transition-state theory on RPBE//r2SCAN+rVV10 predicts that the reaction O-ZnEt* + H2O → O-Zn(OH)* + C2H6 (co-reactant's ligand exchange; following O-H* + ZnEt2 → O-ZnEt* + C2H6; the grafted Zn is bonded to one O and one OH of the surface) on hydroxylated wz-ZnO(0001) with 5.6 bridging OH per nm² (periodic surface cell, 1.08 nm²) (remark: r2SCAN+rVV10 missed its lab check on barriers; the barrier may be largely the molecule's release from another site; the polar slab has an unscreened field) has a log10 of the rate constant in s⁻¹ from the adsorbed state at 400 °C of 3.7. PBEsol (partly with r2SCAN force constants) + T-matrix and Boltzmann transport predicts that a H interstitial defect in β-Si3N4 in P63/m, no. 176 (charge state +1, free-carrier scattering neglected, directionally averaged) (remark: the same calculation in r2SCAN missed its lab check on dopants that give free carriers; the defect's scattering is probably a little low; this method makes the pure crystal's conductivity far too high) has a lattice contribution to the thermal conductivity at 300 K with 1 × 10¹⁷ defects per cm³ of 163 W/(m·K), a lattice thermal conductivity (LTC) with 1 × 10^18 defects/cm^3 at T = 300 K of 163 W/(m·K), a lattice thermal conductivity at 300 K for a defect concentration of 1 × 10¹⁹ cm⁻³ of 160 W/(m·K), a κ_latt(300 K) at a defect concentration of 1×10²⁰ cm⁻³ of 140 W/(m·K) and a lattice thermal conductivity κL (300 K, 1e21 defects/cm³) of 86.0 W/(m·K). r2SCAN+rVV10 predicts that an unsupported 2-cation-layer Hf0.5Zr0.5O2 (001) slab cleaved from the antipolar Pbca phase (indices based on a 10.0 × 5.2 × 5.1 Å unit cell, layered Hf/Zr ordering, bare surfaces) (remark: not checked against measurements; the film left that phase as it relaxed, and what it became depends on the search) has a surface excess energy per unit area relative to the parent crystal, averaged over both sides of 1.705 J/m^2, an energy difference E − Em (m: bulk monoclinic P21/c phase) of 1418.5 meV per cation and an absolute electrostatic potential energy difference between the vacuum regions on either side of the slab of 0.64 eV. B2GP-PLYP-D3(BJ)//ωB97X-D3(BJ) gives dissociative electron capture by gaseous SiFI3 to give SiI3 + F⁻ (remark: not checked against measurements) a 0 K thermochemical threshold energy of 2.69 eV. r2SCAN + SOC + Boltzmann transport with a constant mean free path gives Zr3In in Pm-3m, no. 221 (r2SCAN-optimized geometry) (remark: the same calculation in r2SCAN missed its lab check) an ordinary Hall coefficient for ωcτ ≪ 1 at 295 K (RH < 0 for electrons) of 3.67 ×10⁻¹⁰ m³/C. RPBE//r2SCAN+rVV10 predicts that the reaction C2H5* → H* + C2H4(g) (β-hydride elimination; the group's β H atom goes to a surface Ga atom that is two bonds from its site) at two bonded surface atoms (Ga-C2H5 and bare As) on otherwise clean GaAs(111)A-2×2 (1.66 nm² cell) (remark: not checked against measurements) has an activation energy Ea of 1.74 eV and a reverse barrier from the adsorbed products of 0.61 eV. RPBE//rev-vdW-DF2 gives the surface dissociation step SiH3Cl* + * → SiH3* + Cl* on Ni/Si-terminated NiSi(111) (remark: a lower path, on which other bonds change too, may exist) an Ea,app (from the gas-phase reactant) of 0.79 eV. hybrid DFT (HSE06) predicts that interstitial O in monoclinic HfO2 in P21/c (net spin 0 μB at charge 0 and 1 μB at charge -1) (remark: a lower electronic state was found; one charge is never the lowest (negative U); one vibration describes it poorly; such values missed their lab check) has a Huang–Rhys factor in charge state 0, starting from the geometry of charge state -1 of 78, a ħω_eff, charge state q = 0, along the 0/-1 configuration coordinate of 35 meV and a ħω_eff, charge state q = -1, along the 0/-1 configuration coordinate of 26 meV. r2SCAN on r2SCAN+rVV10 geometries predicts that an N atom (in C7H20HfN3; bonded to H, C and Hf; accepting an H bond from O) of the adsorbed product of the step O-Hf(NEtMe)3* + MeNH2 → O-Hf(NHMe)(NEtMe)2* + HNEtMe (earlier: Hf(NEtMe)4 binds at O-H and loses NEtMe as HNEtMe) on α-cristobalite SiO2(101) with 4.9 single silanols per nm² (coverage 0.61 per nm²) (remark: the product may have lower forms) has a Bader atomic charge q(N) in the electronic ground state of -1.34 e, a final-state Bader charge of N, including the core-hole charge of -1.26 e and a Bader electrons gained by the adsorbate upon core-hole creation (overestimates the charge transfer) of 0.16. harmonic transition-state theory on optB88-vdW//rev-vdW-DF2 predicts that AlBr2(ads) → AlBr(ads) + Br(ads) on the Mo(111) surface (remark: the same calculation in rev-vdW-DF2 missed its lab check on barriers) has a log10 k_fwd (s⁻¹) at 200 °C of 11.7, a log10 k_fwd (s⁻¹) at 300 °C of 11.8, a log10 k_fwd (s⁻¹) at 400 °C of 11.8 and a common logarithm of the rate constant of the back reaction in s⁻¹ per site, at 300 °C and unit coverages of 7.5. rev-vdW-DF2 gives Ge on B's site beside a vacancy of N in free-standing monolayer h-BN a favoured charge state q for EF in the middle of the gap of 0.00 e. PBE0-D3(BJ)/SMD//B3LYP-D4 gives the aqueous cleavage of the Si-H bond of Si(SiH3)3-H (a cluster model of silicon) by HCl (3 further explicit waters, etchant at 1 mol/L, its parts already together, direct path with no adduct) (remark: this method missed its lab check) a reactant-complex free energy at 25 °C, referenced to the free reactants of 31.3 kJ mol⁻¹, a ΔGTS relative to the free reactants at 25 °C (Si–Cl formed, Si–H broken, H transferred) of 97.3 kJ mol⁻¹ and a Gibbs free energy of the product complex relative to the separated reactants at 25 °C of 6.5 kJ mol⁻¹. DFT (r2SCAN) gives a Zn atom (bonded to 3 O and 2 H; to 4 O without the defect; 1.83 Å from the defect) at an O vacancy holding two H (charge 0; as two H on metals; the missing O was bonded to 1 In and 3 Zn; nearest metals Zn at 1.9 Å, Zn at 1.9 Å, In at 2.1 Å, Zn at 2.2 Å and In at 3.6 Å) in amorphous In-Ga-Zn oxide (In:Ga:Zn = 5:1:6) (remark: not checked against measurements; a learned potential made the glass; with the core hole its sign may differ) an initial-state ΔBE(Zn 1s) vs. the Zn mean in the defect-free film of 0.57 eV and a change in the atom's initial-state Zn 1s binding energy on introducing the defect of 0.58 eV. B3LYP-D4/C-PCM predicts that the intermediate in the aqueous cleavage of the Si-O bond of SiF2-O in the ring SiF2O(SiH2O) (a cluster model of strained SiO2) by acid hydrolysis with H3O⁺ (3 further explicit waters, etchant at 1 mol/L, associative path; at this point: adduct) has a distance between the central Si and the leaving O of 1.841 Å. r2SCAN+rVV10 gives the clean ZrN(100) surface with an adsorbed Rh_3 cluster (minimum-energy surface-parallel geometry) a r_min(Rh-Rh) within the cluster of 2.77 Å, a shortest bond length to surface N of 1.99 Å, a Σq_Bader over the cluster atoms of -1.78 e, a Hirshfeld-partitioned net spin moment on the supported cluster of 0.9 Bohr magnetons and a cluster adhesion energy referenced to the unrelaxed gas-phase cluster in its supported shape (positive means bound) of 11.68 eV. r2SCAN+rVV10 gives the etch step *Zr + *OH + HF(g) + NH3(g) → *Zr-F + H2O(g) + NH3(g) (HF turning OH into H2O, with NH3 as the proton's relay) on hydroxylated monoclinic ZrO2(-111), with 4.5 bridging OH per nm² (1.33 nm² cell) (remark: not checked against measurements; no saddle was found; the barrier from the intact adsorbed state is unknown) an activation barrier relative to the initial state of 0.00 eV and an overall energy barrier, desorption included (largest energy rise from any state to any later state) of 1.88 eV.